Calculated properties

* orthorhombic AgScInAl [Pmmm], -1.5% [010] uniaxial strain: SCAN+rVV10 V/N 18.8 Å^3/atom
* monoclinic HfV3O8 [C2/m]: r2SCAN V/N 10.4 Å^3/atom